Formula & Space group & Functional & ΔH$_{f}$ [eV atom⁻¹] \\
\hline
potassium lanthanum barium fluoride KLaBaF$_{6}$ & P3, trigonal & PBEsol & -3.79 \\